Computed values

| Crystal | Case | Method | Remark | Shortest bond from adsorbate Nb to surface O [Å] | Shortest hydrogen bond (O-H···F, from the surface's H to the acceptor) [Å] | Largest change in Nb-F bond length on adsorption [Å] |
|---|---|---|---|---|---|---|
| NbF5 adsorbed on hydroxylated α-Al2O3(0001), with 15.3 bridging OH per nm² | coverage 0.73 per nm², intact | r2SCAN+rVV10 | a bond of the surface opens | 2.12 | 1.88 | 0.053 |